We ran r2SCAN+rVV10 on Tl2SrPuS4 [P2/m, no. 10] and found that its electron DOS mass m_de is 7.0 m_e, its effective density of states in the conduction band at room temperature is 4.6e+20 cm^-3, its energy of the next same-spin conduction band above the lowest conduction band is 0.04 eV, its hole mass is 0.70 m_e, its valence-band density-of-states effective mass is 0.77 m_e and its effective DOS N_v (T = 300 K) is 1.7e+19 cm^-3.
We ran r2SCAN on ZnNiCr4S8 [F-43m, no. 216] and found that its electron DOS mass m_de is 4.6 m_e, its effective density of states in the conduction band at room temperature is 2.5e+20 cm^-3, its energy of the next same-spin conduction band above the lowest conduction band is 0.05 eV, its energy of the opposite-spin conduction band minimum above the CBM is 0.38 eV, its hole mass is 1.4 m_e and its valence-band density-of-states effective mass is 1.6 m_e.
When K6Ti2O7 [P21/c] is calculated with r2SCAN, the electron DOS mass m_de is 0.60 m_e, the effective density of states in the conduction band at room temperature is 1.2e+19 cm^-3, the spacing of the two lowest CBs is 0.88 eV, the hole mass is 20 m_e, the valence-band density-of-states effective mass is 18 m_e and the effective DOS N_v (T = 300 K) is 1.9e+21 cm^-3.
We ran r2SCAN+rVV10 on Rb2PtP2 [Cmcm, no. 63] and found that its electron DOS mass m_de is 2.5 m_e, its effective density of states in the conduction band at room temperature is 1e+20 cm^-3, its spacing of the two lowest CBs is 0.10 eV, its hole mass is 0.53 m_e, its valence-band density-of-states effective mass is 4.3 m_e and its effective DOS N_v (T = 300 K) is 2.2e+20 cm^-3.
When EuCO2Cl [C2/m, no. 12] is calculated with r2SCAN, the electron DOS mass m_de is 7.7 m_e, the effective density of states in the conduction band at room temperature is 5.3e+20 cm^-3, the energy of the next same-spin conduction band above the lowest conduction band is 2.07 eV, the energy of the opposite-spin conduction band minimum above the CBM is 0.10 eV, the valence-band density-of-states effective mass is 42 m_e and the effective DOS N_v (T = 300 K) is 6.8e+21 cm^-3.
When ZnBeTe2 [P-4m2, no. 115] is calculated with r2SCAN+rVV10, the electron DOS mass m_de is 0.32 m_e, the effective density of states in the conduction band at room temperature is 4.5e+18 cm^-3, the spacing of the two lowest CBs is 0.29 eV, the hole mass is 0.41 m_e, the valence-band density-of-states effective mass is 0.92 m_e and the effective DOS N_v (T = 300 K) is 2.2e+19 cm^-3.
We ran r2SCAN+rVV10 on Pu2Cl5 [C2/c, no. 15] and found that its electron DOS mass m_de is 17 m_e, its effective density of states in the conduction band at room temperature is 1.8e+21 cm^-3, its energy of the next same-spin conduction band above the lowest conduction band is 0.00 eV, its energy of the opposite-spin conduction band minimum above the CBM is 1.96 eV, its hole mass is 44 m_e and its valence-band density-of-states effective mass is 14 m_e.
When Cs2Pd3USe6 [Fmmm] is calculated with r2SCAN+rVV10, the electron DOS mass m_de is 1.7 m_e, the effective density of states in the conduction band at room temperature is 5.6e+19 cm^-3, the energy of the next same-spin conduction band above the lowest conduction band is 0.09 eV, the energy of the opposite-spin conduction band minimum above the CBM is 0.39 eV, the hole mass is 2.6 m_e and the valence-band density-of-states effective mass is 1.4 m_e.
We ran r2SCAN on La6CrGe2S14 [P1, no. 1] and found that its electron DOS mass m_de is 3.6 m_e, its effective density of states in the conduction band at room temperature is 1.7e+20 cm^-3, its energy of the next same-spin conduction band above the lowest conduction band is 0.00 eV, its hole mass is 35 m_e, its valence-band density-of-states effective mass is 11 m_e and its effective DOS N_v (T = 300 K) is 8.7e+20 cm^-3.
When ZnAlAsSe [R3m, no. 160] is calculated with r2SCAN, the electron DOS mass m_de is 0.15 m_e, the effective density of states in the conduction band at room temperature is 1.4e+18 cm^-3, the spacing of the two lowest CBs is 0.91 eV, the hole mass is 0.53 m_e, the valence-band density-of-states effective mass is 1.3 m_e and the effective DOS N_v (T = 300 K) is 3.8e+19 cm^-3.
When Ac2PH2Cl [P-3m1] is calculated with r2SCAN, the electron DOS mass m_de is 0.42 m_e, the effective density of states in the conduction band at room temperature is 6.8e+18 cm^-3, the spacing of the two lowest CBs is 0.88 eV, the hole mass is 0.59 m_e, the valence-band density-of-states effective mass is 1.0 m_e and the effective DOS N_v (T = 300 K) is 2.6e+19 cm^-3.
When LiCuCO3 [Ibca, no. 73] is calculated with r2SCAN, the electron DOS mass m_de is 2.4 m_e, the effective density of states in the conduction band at room temperature is 9.4e+19 cm^-3, the spacing of the two lowest CBs is 0.14 eV, the hole mass is 3.2 m_e, the valence-band density-of-states effective mass is 14 m_e and the effective DOS N_v (T = 300 K) is 1.3e+21 cm^-3.
When C7H7NO [P21/c, no. 14] is calculated with r2SCAN+rVV10, the electron DOS mass m_de is 5.4 m_e, the effective density of states in the conduction band at room temperature is 3.1e+20 cm^-3, the spacing of the two lowest CBs is 0.00 eV, the hole mass is 6.4 m_e, the valence-band density-of-states effective mass is 9.7 m_e and the effective DOS N_v (T = 300 K) is 7.5e+20 cm^-3.
When NaAgCu2Cl4 [I-42m, no. 121] is calculated with r2SCAN, the electron DOS mass m_de is 0.35 m_e, the effective density of states in the conduction band at room temperature is 5.2e+18 cm^-3, the spacing of the two lowest CBs is 2.74 eV, the hole mass is 3.1 m_e, the valence-band density-of-states effective mass is 6.1 m_e and the effective DOS N_v (T = 300 K) is 3.8e+20 cm^-3.
When C18H15AlCl3P [P-1, no. 2] is calculated with r2SCAN+rVV10, the electron DOS mass m_de is 6.3 m_e, the effective density of states in the conduction band at room temperature is 4e+20 cm^-3, the spacing of the two lowest CBs is 0.00 eV, the hole mass is 16 m_e, the valence-band density-of-states effective mass is 11 m_e and the effective DOS N_v (T = 300 K) is 8.6e+20 cm^-3.
When C6H8Br2Cl4N4Pd [C2/c, no. 15] is calculated with r2SCAN+rVV10, the electron DOS mass m_de is 8.2 m_e, the effective density of states in the conduction band at room temperature is 5.9e+20 cm^-3, the spacing of the two lowest CBs is 0.00 eV, the hole mass is 43 m_e, the valence-band density-of-states effective mass is 15 m_e and the effective DOS N_v (T = 300 K) is 1.4e+21 cm^-3.
When BaRuV2O8 [P-3] is calculated with r2SCAN, the electron DOS mass m_de is 7.4 m_e, the effective density of states in the conduction band at room temperature is 5.1e+20 cm^-3, the energy of the next same-spin conduction band above the lowest conduction band is 0.07 eV, the hole mass is 13 m_e, the valence-band density-of-states effective mass is 13 m_e and the effective DOS N_v (T = 300 K) is 1.2e+21 cm^-3.
When LiAgIn2Te4 [I-42m] is calculated with r2SCAN+rVV10, the electron DOS mass m_de is 0.14 m_e, the effective density of states in the conduction band at room temperature is 1.3e+18 cm^-3, the spacing of the two lowest CBs is 1.39 eV, the hole mass is 0.55 m_e, the valence-band density-of-states effective mass is 1.4 m_e and the effective DOS N_v (T = 300 K) is 4e+19 cm^-3.
We ran r2SCAN+U on Cs2TlV3F12 [P-1, no. 2] and found that its electron DOS mass m_de is 11 m_e, its effective density of states in the conduction band at room temperature is 8.9e+20 cm^-3, its energy of the next same-spin conduction band above the lowest conduction band is 0.00 eV, its energy of the opposite-spin conduction band minimum above the CBM is 1.26 eV, its hole mass is 20 m_e and its valence-band density-of-states effective mass is 7.6 m_e.
When Rb2TlAsF6 [R3, no. 146] is calculated with r2SCAN, the electron DOS mass m_de is 1.9 m_e, the effective density of states in the conduction band at room temperature is 6.4e+19 cm^-3, the spacing of the two lowest CBs is 0.32 eV, the hole mass is 1.4 m_e, the valence-band density-of-states effective mass is 1.4 m_e and the effective DOS N_v (T = 300 K) is 4.3e+19 cm^-3.
When Cs3CrF6 [C2/m, no. 12] is calculated with r2SCAN+U, the electron DOS mass m_de is 9.2 m_e, the effective density of states in the conduction band at room temperature is 7e+20 cm^-3, the energy of the next same-spin conduction band above the lowest conduction band is 0.00 eV, the energy of the opposite-spin conduction band minimum above the CBM is 0.75 eV, the valence-band density-of-states effective mass is 36 m_e and the effective DOS N_v (T = 300 K) is 5.3e+21 cm^-3.
When Li2Rh2GeO6 [C2/m, no. 12] is calculated with r2SCAN, the electron DOS mass m_de is 4.1 m_e, the effective density of states in the conduction band at room temperature is 2.1e+20 cm^-3, the spacing of the two lowest CBs is 0.29 eV, the hole mass is 3.9 m_e, the valence-band density-of-states effective mass is 6.3 m_e and the effective DOS N_v (T = 300 K) is 4e+20 cm^-3.
When ordered Ba0.75Sr0.25Y2CuO5 [Pm, no. 6] is calculated with r2SCAN, the electron DOS mass m_de is 6.5 m_e, the effective density of states in the conduction band at room temperature is 4.2e+20 cm^-3, the energy of the next same-spin conduction band above the lowest conduction band is 0.00 eV, the energy of the opposite-spin conduction band minimum above the CBM is 0.07 eV, the hole mass is 4.6 m_e and the valence-band density-of-states effective mass is 5.8 m_e.
We ran r2SCAN+rVV10 on CsLiPuBr6 [P-31c, no. 163] and found that its electron DOS mass m_de is 11 m_e, its effective density of states in the conduction band at room temperature is 9.4e+20 cm^-3, its energy of the next same-spin conduction band above the lowest conduction band is 0.00 eV, its energy of the opposite-spin conduction band minimum above the CBM is 1.15 eV, its hole mass is 3.9 m_e and its valence-band density-of-states effective mass is 3.3 m_e.